Computed values

amorphous indium gallium oxide with an atomic In:Ga ratio of 1:1, Ga atom (bonded to 4 O at 1.82 to 1.91 Å) (the 3rd highest in coupling of 3 such), defect-free, melt-quenched sample 6 by DFT (r2SCAN) (remark: such values missed their lab check; a learned potential made the glass) → C_Q (e²qQ/h) of ⁷¹Ga -11.8 MHz, asymmetry parameter of the nuclear quadrupole interaction 0.63
amorphous In-Ga oxide (In:Ga = 2:1), O atom (neighbours Ga at 2.00 Å (which has 4 O), Ga at 2.01 Å (6 O), In at 2.18 Å (5 O), In at 2.22 Å (5 O); 2.34 Å from the defect) at interstitial H (charge -1; as H on metal; nearest metals Ga at 1.8 Å, In at 1.9 Å, Ga at 2.5 Å, Ga at 2.9 Å and Ga at 3.1 Å) by DFT (r2SCAN) (remark: not checked against measurements; a learned potential made the glass; usually not the lowest form at this charge; without the cell's charged background, about 0.2 eV higher per unit of positive charge; with the core hole its sign may differ) → O 1s BE shift (initial state only) vs. mean O BE of the defect-free film -0.11 eV, initial-state O 1s core-level shift (CLS) from the same atom's binding energy in the pristine structure -0.89 eV
ferroelectric orthorhombic hafnium oxide, Sr–vacancy complex (SrHf–VO), charge +1, spin 1/2, on the O site with 3 Hf at a mean 2.10 Å, about C1 symmetry, nucleus: O with 3 Hf at 2.12 to 2.16 Å and 1 Sr at 2.72 Å, 2.66 Å from the atom with the most spin by hybrid DFT (HSE06) (remark: this charge is never the stable one; the electron may be partly the host's own; the sign means little, as η is near 1) → quadrupolar coupling constant χ of oxygen-17 1.66 MHz, nuclear quadrupole coupling asymmetry η 0.99
Mo(N(CH3)2)4* ⟶ Mo(N(CH3)2)3* + N(CH3)2* over Mo(321) with preadsorbed H at 10.8 atoms nm⁻², slab cell with a surface area of 1.67 nm² by harmonic transition-state theory on optB88-vdW//rev-vdW-DF2 (remark: the same calculation in rev-vdW-DF2 missed its lab check on clean surfaces' barriers; may be too fast, as any rise to the separated fragments isn't counted) → log10(k_1/s⁻¹), forward step, T = 200 °C 10.1, log10(k_1/s⁻¹), forward step, T = 300 °C 10.6, log10(k_1/s⁻¹), forward step, T = 400 °C 10.9, log10 of the reactive sticking coefficient at 300 °C, neglecting site blocking by the layer 0.0
Si substituting for Ni at the coincidence interface of Si-terminated NiSi2(111) with Ta-terminated WC-type TaN(0001), one antisite atom per 0.88 nm², matched at 7:12 surface cells, rotated by 10.9°, TaN strained by -1% and -1% by DFT (r2SCAN) (remark: not checked against measurements; an idealized interface, with no sites tried inside the TaN; the host has moments that may be an artifact; the conductor would break within itself first) → free-surface segregation energy from a substitutional site in bulk NiSi2 (negative if bound) (antisite atom on the TaN fracture surface) -1.45 eV
the reaction Ru(C2H5)Cp(CO)2* → Ru(CH3CH)Cp(CO)2* + H* on Ru(10-15) precovered with 11.8 H per nm², 1.69 nm² cell by harmonic transition-state theory on optB88-vdW//rev-vdW-DF2 (remark: the same calculation in rev-vdW-DF2 missed its lab check on clean surfaces' barriers; may be too fast, as any rise to the separated fragments isn't counted) → log10(k_1/s⁻¹), forward step, T = 200 °C 11.8, log10(k_1/s⁻¹), forward step, T = 300 °C 12.0, log10(k_1/s⁻¹), forward step, T = 400 °C 12.1, log10 of the reactive sticking coefficient at 300 °C, neglecting site blocking by the layer 0.0
[Te(HO2)(OH)3] in water, seesaw, singlet, ligand bound by 1 O, protonated at O; ligand, in any protonation state: peroxide by ωB97M-V/SMD//B3LYP-D4 with no outer waters → Wiberg bond order between tellurium and the coordinating oxygen of the ligand 0.49, lowest Te–OH WBI 0.62, maximum tellurium–hydroxide bond order (Wiberg) 0.73
adsorbed HCOOH splitting into adsorbed HCO and OH on Rh(211) predosed with 1.7 (EtCp) per nm², slab cell with a surface area of 1.78 nm² by rev-vdW-DF2 → length of the breaking C-O bond in the transition state 1.97 Å, rigid-slab imaginary frequency at the first-order saddle point, given as a positive number 265 cm^-1, q_ads(TS), net Bader charge -0.65 e, zero-point energy correction to the forward activation energy -0.06 eV
an O vacancy with 2 N in place of 2 O beside it near the interface of amorphous SiO2 on amorphous InGaZnO4 (model 2), 6.6 Å into the amorphous InGaZnO4 from interface 1 by hybrid DFT (HSE06) (remark: one site in one model; a metastable level; the glass itself may hold the carrier; involves a charge at which two N have bonded as N2 or its anion; includes a wider rearrangement of the stack; an unsure charge correction; this method missed its lab check) → (+5/+4) charge transition level above the a-InGaZnO4 VBM 2.31 eV, (+4/+3) charge transition level above the a-InGaZnO4 VBM 2.44 eV
the aqueous cleavage of the Ge-O bond of Ge(GeH3)2(OH)-OGeH3 (a cluster model of germanium's native oxide) by HF with H3O⁺, 3 further explicit waters, etchant at 1 mol/L, its parts already together, direct path with no adduct by ωB97M-V/SMD//B3LYP-D4 (remark: this method missed its lab check) → electronic energy ΔE of the prereaction complex referenced to the free reactants -65.1 kJ mol⁻¹, relative electronic energy of the TS (Ge-F formation, Ge-O cleavage, 3 H transfers) vs. separated reactants -41.1 kJ mol⁻¹, E_el(product complex) − E_el(separated reactants) -79.3 kJ mol⁻¹
single Ag adatom on W(110) with both in-plane lattice constants reduced by 1.5% by r²SCAN+rVV10 → shortest interatomic distance to W at the equilibrium adsorption site (lowest in energy) 2.73 Å, h_ad at the global-minimum site (zero at the clean surface's outermost atom) 2.21 Å, q_Bader at the most stable adsorption site -0.17 e, adatom local spin magnetic moment, magnitude, by Hirshfeld analysis at the energetically most favorable site 0.00 μ_B
a regular Si-O bond near the interface of amorphous Hf0.5Zr0.5O2 on amorphous SiO2, 1.5 Å into the amorphous SiO2 from interface 1, total charge 0, reaction: Si-O + H2 → Si-H + H-O by HISS (remark: one path at one site in one model; not checked against measurements) → forward activation energy 0.86 eV, E_TS − E_FS 1.17 eV, ΔE = E_final − E_initial -0.31 eV
Al(C2H5)2I on the Al/Cu-terminated (101) facet of the θ phase of CuAl2 by rev-vdW-DF2 (remark: a bond is so stretched that an adsorbate may be little more than its pieces) → ΔE_ZPE upon adsorption -0.01 eV, net adsorbate charge (Bader partitioning of the electron density) -0.09 e, work function change upon adsorption at one adsorbate per 1.41 nm² -0.11 eV, highest unscaled harmonic adsorbate frequency ω_max 2973 cm^-1
bond scission of adsorbed CH2NH that gives CH2* and NH* on the Al-terminated (10-11) surface of Ni2Al3 by harmonic transition-state theory on optB88-vdW//rev-vdW-DF2 (remark: the same calculation in rev-vdW-DF2 missed its lab check on barriers) → log10(k_1/s⁻¹), forward step, T = 200 °C 0.3, log10(k_1/s⁻¹), forward step, T = 300 °C 2.7, log10(k_1/s⁻¹), forward step, T = 400 °C 4.4, log₁₀(k_−1/s⁻¹), reverse step, per site with θ = 1 for each reacting adsorbate, T = 300 °C -6.0, log10 of the reaction probability per gas-surface collision at 300 °C 0.0
gallium nitride, B–Ga complex (B_Ga–Ga_i), charge 0, spin 1/2, about Cs symmetry, nucleus: B with 1 N at 1.32 Å and 2 Ga at 2.00 to 2.02 Å, part of the defect, 1.32 Å from the atom with the most spin by hybrid DFT (HSE06) (remark: in a test radical the isotropic part was over 25% off the all-electron value) → principal ¹¹B hyperfine coupling constant of smallest magnitude 8.32 MHz, intermediate-magnitude principal value of A(¹¹B) -40.3 MHz, largest-magnitude principal value of A(¹¹B) -45.4 MHz, core spin-polarisation contribution to the ¹¹B Fermi contact term -20.5 MHz
reaction Ir(EtCp)(CO)2* → Ir(CO)2* + (EtCp)* on Ir(111) precovered with 5.6 NH per nm², slab cell with a surface area of 1.61 nm² by optB88-vdW//rev-vdW-DF2 (remark: the same calculation in rev-vdW-DF2 missed its lab check on clean surfaces' barriers; the layer rearranges into a higher form than its reference, and a lower one may exist; an adsorbate's ring lies on the surface, and has nearly left its metal; the layer has a lower arrangement that the search missed; the barrier may be too high, as the path starts above the reactants' lowest state; the search may have missed a lower arrangement of the layer; no saddle, and the path may rise further) → proposed-path barrier height above the adsorbed initial state 0.72 eV